Simulation summary

HSE06+D3 run on iron oxide (FeO4) [I-42m] finished: calculated smallest direct gap = 2.231 eV, shear modulus (Hill average) = 3.54 GPa, Young's modulus (Hill average) = 8.61 GPa, elastic constant C11 = 11.97 GPa, elastic constant C12 = -1.69 GPa, elastic constant C13 = 3.39 GPa
DSH run on AlS [P63/mmc] finished: calculated smallest direct gap = 3.565 eV
DD-RSH-CAM run on potassium calcium tin oxide (K2CaSnO4) [P2/m] finished: calculated smallest direct gap = 5.245 eV
HSE06+D3 run on SnGeS2Se2 [Cm], +1% (100) biaxial strain finished: calculated smallest direct gap = 1.362 eV, hole mass (harmonic mean over directions) = 0.560 m_e, energy relative to the unstrained cell = 2.273 meV/atom, mean in-plane stress, positive in tension = 1.555 GPa
hybrid DFT (HSE06) run on AuGa2PSe2 [I-4m2], with the lattice vectors of AgGa2PSe2 finished: calculated smallest direct gap = 0.605 eV, median energy of the optical transitions = 4.752 eV
hybrid DFT (HSE06) run on Zn6S3Se2Te [R3m] finished: calculated smallest direct gap = 1.269 eV
HSE06+D3(BJ) run on InSiTe3 [P-31m], shear strain of +3% between the [11-20] and [1-100] directions finished: calculated smallest direct gap = 1.215 eV, median energy of the optical transitions = 4.012 eV
HSE06+D3(BJ) run on monoclinic CBr4 [C2/c], at 8 GPa finished: calculated smallest direct gap = 3.487 eV, hole mass (harmonic mean over directions) = 0.833 m_e